[DFT (LDA)] rhombohedral HgZnSeTe (space group R3m): lowest optical phonon at the zone centre (negative if imaginary) = 30.77 cm⁻¹
[DFT-PBE] tetragonal Pd2NBr (space group P42): volume = 20.7 Å³ per atom